formula  space group  system  theory  calculated band gap [eV]
Ge3Se2Te  P21/m  (010) surface, 6.1 Å film  HSE  0.69
AgLuTe2  P-3m1  (11-20) surface, 10.6 Å slab  r2SCAN+SOC  1.18
Pd3Ti3Ge2Si  P-62m  (10-10) surface, 22.6 Å slab  HSEsol  0.00
GaNi3Te2  P6_3/mmc  -  v2-sregTM  0.00
Sn3HfZn4O12  P-1  -  HSE  3.59
RuSbP  Pmn21  -  HSE  0.65
VNbB  I4/mmm  (001) surface, 13.0 Å slab  HSE  0.00
Y2GaSi2  -  (100) film, about 8 Å thick (on the ordered crystal's own axes), with La for the outermost Y  GGA-PBEsol  0.00
ScLuY2O6  P-6m2  (11-20) surface, 3.6 Å slab  GGA-PBEsol  3.26
AlScGe  Cmcm  (100) surface, 7.9 Å slab  GGA-PBEsol  0.00
Ga2GeTe  I-42d  (110) surface, 8.4 Å slab  HSE  1.17
HgTl2GeTe4  I-42m  (100) surface, 8.3 Å slab  HISS  1.76
Cu6Pd5Pt  Cmmm  (010) surface, 12.6 Å slab  r²SCAN  0.00
Al4CuPt  C2/m  (001) surface, 14.1 Å slab  HSE  0.00
RhIr4  R-3m  (10-11) surface, 9.3 Å slab  r2SCAN+SOC  0.00
PdBaO3  P6_3mc  -  HSE  3.46
CuSc3Mg2  P4/mmm  -  GGA-PBEsol  0.00
AgAuAl2STe3  P1  -  r²SCAN  1.17
Al3Ni2Pd  P4/mmm  -  MS0  0.00
Zn3Ir2NiLa3  P-62m  -  DFT-LDA  0.00
CsKNa2Te2  P-3m1  (10-10) surface, 4.6 Å film  HSE12  1.79
Ni2TiNa2S4  C2/m  (010) surface, 3.5 Å slab  HSE  1.54
PbBaF6  R-3  (11-20) surface, 11.1 Å slab  HSE  5.49
Cu2BaO3  P2/m  -  HSE03  0.00